DFT results

r2SCAN + spin-orbit coupling predicts that La2TiPd3As4 (P-4m2) has an orbital moment μL of La for spins parallel to the c axis of -0.007 μB, a mL(La) with spins along the a direction of -0.007 μB and a mL(Ti) with spins along the a direction of -0.033 μB.
r2SCAN + spin-orbit coupling gives VP4 (C2/m) a magnetocrystalline anisotropy energy per unit volume of 0.0046 MJ/m³ and a magnetic anisotropy ΔE of 0.0023 meV per magnetic atom.
r2SCAN meta-GGA gives Ba2RhIrSn4 (Amm2) an EFG asymmetry (Rh) of 0.55, an Ir-site Vzz of -11.4 ×10²¹ V/m², an EFG asymmetry (Ir) of 0.95, a magnitude of CQ(Ir) of 225 MHz and a highest-frequency Ir NQR line of 129 MHz.
r2SCAN+rVV10 predicts that Ba6IrSe2Br3 (C2/m) has a formation energy from the elements of -1.81 eV atom⁻¹.
r2SCAN+rVV10 with HSE06 band edges gives Mn on Ga's site in zinc-blende GaSb (F-43m) (in the growth that favours it most) a charge-state 0 formation energy (EF at the VB maximum) of 0.96 eV and a charge-state -1 formation energy (EF at the VB maximum) of 1.07 eV.
HSE06 hybrid DFT gives Cu3Hf3S8 (R-3m) a largest magnitude of the magnetisation integrated over one Cu-centred atomic sphere of 0.48 μB.
r2SCAN meta-GGA gives tetragonal spinel Cu2GeO4 a 298 K rms displacement ⟨u_c²⟩^(1/2) of copper atoms of 0.102 Å, an rms thermal displacement of Cu atoms normal to the c axis at 298 K of 0.065 Å, a 298 K rms displacement ⟨u_c²⟩^(1/2) of germanium atoms of 0.081 Å, an rms thermal displacement of Ge atoms normal to the c axis at 298 K of 0.059 Å, a 298 K rms displacement ⟨u_c²⟩^(1/2) of oxygen atoms of 0.106 Å and an rms thermal displacement of O atoms normal to the c axis at 298 K of 0.072 Å.
r2SCAN with HSE06 band edges predicts that the Ge(Al) defect in sapphire (Al2O3) has a transition level ε(2-/-) measured down from the CBM of 0.18 eV and a transition level ε(3-/2-) measured down from the CBM of 0.11 eV.